With r2SCAN on HSE06 geometries, we obtain for Zn on Si's site in 4H-SiC [P63mc] (4H polytype, charge 0, spin 1, on the hexagonal site of Si, about Cs symmetry, nucleus: C with 3 Si at 1.84 to 1.87 Å and 1 Zn at 2.08 Å, 3.36 Å from the atom with the most spin, mean of 2 alike) (remark: in a test radical the isotropic part was over 25% off the all-electron value) a ¹³C Fermi contact term a of 27.6 MHz and a dipolar part of the ¹³C hyperfine interaction, (A∥ − A<sub>iso</sub>)/2 of 16.0 MHz.